Computed values

Crystal & Space group & System & Theory & Result \\
\hline
Ge$_3$Si$_3$C$_2$ & Pmm2 & ε_[001] = -3.6%, uniaxial & DFT (r2SCAN) & median optical excitation energy 4.611 eV; E$_{strain}$ 11.01 meV/atom; stress along the uniaxial loading direction (positive for tension) -5.932 GPa \\
Sr$_2$SnCl$_8$ & C2/m & - & DFT (r2SCAN) & median optical excitation energy 9.301 eV \\
Ga$_6$PAs$_5$ & R3 & - & HSE06+BSE & median optical excitation energy 4.022 eV \\
MgCd2HgS4 & I-42m & - & r2SCAN+D3(BJ) & median optical excitation energy 6.096 eV \\
CaHF (calcium fluoride hydride) & P4/nmm & - & hybrid DFT (HSE06) & median optical excitation energy 11.01 eV; ΔE vs. F$\bar{4}$3m order -8.234 meV/atom \\
LiBa$_4$Bi$_3$O$_{12}$ & Im$\bar{3}$m & cell parameters taken from LiBa$_4$Ta$_3$O$_{12}$ & DFT (r2SCAN) & median optical excitation energy 8.162 eV \\
Pb$_3$GeSe$_4$ & I4/mmm & cell parameters taken from Pb$_3$SnSe$_4$ & DFT (r2SCAN) & median optical excitation energy 2.592 eV \\
Pb$_4$CdTe$_5$ & I4/mmm & - & revTPSS & median optical excitation energy 2.089 eV \\
Cs$_4$BiAsO$_5$ & Cm & - & HSE06+BSE & median optical excitation energy 7.426 eV \\
Na$_3$Ag$_3$Sb$_2$ & R$\bar{3}$m & - & Hartree-Fock & median optical excitation energy 7.665 eV \\
α-tellurium(IV) oxide & P4$_1$2$_1$2 & - & HSE06+BSE & median optical excitation energy 5.866 eV \\
Ca$_2$ZnWO$_6$ & I4/m & cell parameters taken from Sr$_2$ZnWO$_6$ & DFT (PBEsol) & median optical excitation energy 6.513 eV \\